Calculated properties

Compound & Space group & Case & Method & Result \\
\hline
Li2In2SiS6 & No. 9 & neutral In vacancy (site 2 of 2), supercell size: 44 atoms & LDA & net spin magnetization integrated over the cell 1 μB; maximum site-projected spin moment 0.471 μB \\
BaSrHfS4 & No. 65 & - & PBEsol & E_f -1.93 eV atom⁻¹ \\